hexagonal FeCo2Ni (P-6m2) by LDA => theoretical energy gap 0.00 eV
Hf2Ti2N3 (R3m) by GGA-PBEsol => volume per atom 11.7 Å3/atom